1. Ge(100)-(2×1):H (one H on each dimer atom) after adsorbing 1.6 HCl per nm², simulation cell with a 1.28 nm² cross-section parallel to the surface: r2SCAN+rVV10 (remark: a rebuilt layer, which a real surface needn't reach) number of severed backbonds in the slab cell 2